First-principles data

Crystal  Space group  Case  Functional  Remark  Surface energy [J/m²]
Mg4CdV3F16  Imm2  (110) slab  r2SCAN+U  -  0.81
ordered Cs2Li2CuGaSe2.5S1.5  P2  (11-1) slab  r2SCAN  may be polar  0.32